DFT results

According to WC, HfCo6Ge3Si3 (P-6m2, No. 187) (at 6 GPa) has a density of states within about 0.4 eV of the Fermi level of 0.623 states/eV per atom.
At the GFN1-xTB (tight binding) level, NbSSe (P-6m2, No. 187) (+1.5% biaxial strain in the (0001) plane, other dimensions held) shows a density of states within about 0.4 eV of the Fermi level of 1.059 states/eV per atom, an energy relative to the unstrained cell of 3.517 meV/atom and a mean in-plane stress, positive in tension of 1.858 GPa.
At the r2SCAN level, Hf3Co2Si3 (Cmcm, No. 63) shows a density of states within about 0.4 eV of the Fermi level of 0.667 states/eV per atom.
At the r2SCAN level, HfTiNbN3 (P-3m1, No. 164) (+1.5% uniaxial strain along [0001]) shows a density of states within about 0.4 eV of the Fermi level of 0.391 states/eV per atom, an energy relative to the unstrained cell of 2.192 meV/atom and a uniaxial stress, positive in tension of 4.386 GPa.